PBEsol+D3 predicts that ordered Hg0.5Zn0.5Se0.5S0.5 [R3m] (1/1 superlattice) has an E_form of -0.4 eV per atom.
PET-OMat-S (machine-learned potential) gives C1 N1 Ta1 Ti1 [P3m1] an E_form of -0.8 eV per atom.
PET-OMat-S (machine-learned potential) gives C1 N3 Zr4 [C2/m] an E_form of -1.6 eV per atom.
MACE-MPA-0 (machine-learned potential) predicts that C1 N1 Ta2 [Pmm2] has an E_form of -0.7 eV per atom.
r²SCAN predicts that Ge1 Ni1 Pt1 Si1 [P21] (2/2 superlattice) (remark: doubtful: it includes the strain energy of another functional's geometry) has an E_form of -0.4 eV per atom.
MACE-MPA-0 (machine-learned potential) predicts that Al2 Mn1 Ni3 Zn2 [P4mm] (2/2 superlattice) has an E_form of -0.4 eV per atom.
PBE+D3(BJ) gives a sheet of S2 Ta1 an E_form of -1.0 eV per atom.
GGA-PBEsol predicts that CaSb2 [Cmcm] has an E_form of -0.7 eV per atom.
GGA-PBE predicts that ordered Hf0.25Ti0.25Zr0.5N [P2/m] (2/2 superlattice) has an E_form of -1.7 eV per atom.
AM05 gives N2 Ta1 Zr1 [C2/m] an E_form of -1.7 eV per atom.
RPBE predicts that ordered RhSi0.5Ge0.5 [Pmc21] (1/1 superlattice) (remark: doubtful: it includes the strain energy of another functional's geometry) has an E_form of -0.6 eV per atom.
LAK predicts that ordered Ba0.5Sr0.5Zr0.5Ti0.5O3 [Pm] (1/1 superlattice) (remark: doubtful: it includes the strain energy of another functional's geometry) has an E_form of -3.5 eV per atom.